First-principles data

ZnO (bulk) (space group P63mc), etch reaction ZnO(s) + 2 Htfac(g) → Zn(tfac)2(g) + H2O(g) (tfac = trifluoroacetylacetonate) | HSE06-D3(BJ)//r²SCAN+rVV10 (remark: only r2SCAN+rVV10 has a lab check's verdict) | overall reaction energy per removed atom: 0.27 eV
bare bixbyite-type In2O3(111), reaction In* + 3 HCl(g) + 2 CH3CN(g) → In vacancy holding 3 H + InCl3(CH3CN)2(g) at a top In atom (originally bonded to 5 O), 1.78 nm^2 surface supercell | HSE06-D3(BJ)//r²SCAN+rVV10 (remark: not checked against measurements) | overall reaction energy per removed atom: -2.82 eV